## BaPdZn₂ (space group R3̄m)
DFT-PBEsol results
bulk modulus B: 54 GPa

## ZrTi₅O₆ (space group P6̄2m)
DFT-PBEsol results
bulk modulus B: 230 GPa

## Ti₄WCu₃ (space group P4/mmm)
DFT-PBEsol results
bulk modulus B: 152 GPa

## NbNiCuAl (space group P6₃mc)
PET-OMat-S (machine-learned potential) results
bulk modulus B: 158 GPa

## Pt₅Ge (space group C2/m)
PET-OMat-S (machine-learned potential) results
bulk modulus B: 212 GPa

## 4H-SiC
DFT-PBEsol results
bulk modulus B: 223 GPa
expt.: bulk modulus = 220 GPa (4H, 300 K, adiabatic, from measured elastic constants)

## TeSeO6 (space group R-3), 1 + 1 superlattice
DFT-PBEsol results
bulk modulus B: 113 GPa

## Cd₃ZnSe₃Te (space group Pm)
DFT-PBEsol results
bulk modulus B: 51 GPa